First-principles data

formula; space group; method; result
Na2Ga2OSe3; C2; DFT (PBEsol); "softest optical mode frequency at q = 0 (negative if unstable) 60.47 cm^-1; mean clamped-ion dielectric constant 5.332; n_avg (long-wavelength limit, mean over directions) 2.309"
Sc4AlIn3O12; P-1; r2SCAN meta-GGA; electron band mass 0.49 mₑ